According to DFT-r2SCAN, CaCoCrWSe6 [P1] (remark: the magnetic order is undecided) has a maximum atomic magnetic moment μ_max of 2.83 μ_B, a μ_0M_s of 0.05 T and an energy advantage of parallel spin alignment over the best alternative arrangement of -16 meV per magnetic atom.
At the r²SCAN+rVV10 level, monoclinic Mg₅CrAs₄ [C2/m] shows a calculated minimum direct band gap of 1.09 eV.
At the DFT-r2SCAN level, hexagonal TaBeB [P-6m2] (plane: (0 1 0), along: 1 0 0) shows a shear strength of the perfect crystal of 44.7 GPa and a critical shear strain γc at peak stress of 25 %.
According to DFT-r2SCAN, Co3Ni3Cu [R-3m] (remark: the magnetic order is undecided) has a net magnetic moment μ of 1.08 Bohr magnetons per atom.
At the r²SCANh level, monoclinic KNiO₂ [C2/m] shows a calculated E_gap of 2.44 eV.
At the r²SCAN+rVV10 level, tetragonal YBiO [P4/nmm] shows an E_form of -2.38 eV/atom.
At the r²SCAN+rVV10 level, monoclinic TaOI₂Cl [C2/m] shows a mean atomic volume of 28.1 Å³/atom.
At the DFT-r2SCAN level, monoclinic CsCuHfS₃ [P2₁/m] shows a D_calc of 5.27 g/cm^3, an energy relative to competing phases of 10 meV/atom and a crystal binding energy relative to isolated atoms of 4.78 eV/atom.
According to DFT-r2SCAN, tetragonal Cu₄GeO₄ [I4₁/a] has a net magnetic moment μ of 0.00 Bohr magnetons per atom.
According to DFT-r2SCAN, CoPt2 [Immm] has a maximum atomic magnetic moment μ_max of 2.21 μ_B, a μ_0M_s of 0.76 T, a Fermi-level spin polarization magnitude of 29 % and an energy advantage of parallel spin alignment over the best alternative arrangement of 64 meV per magnetic atom.
According to r²SCAN+rVV10, ZrMo2O7 [P21/c] (remark: the magnetic order is undecided) has a net magnetic moment μ of 0.01 Bohr magnetons per atom.
At the DFT-r2SCAN level, rhombohedral MgHfO₃ [R-3] shows a mean atomic volume of 11.5 Å³/atom.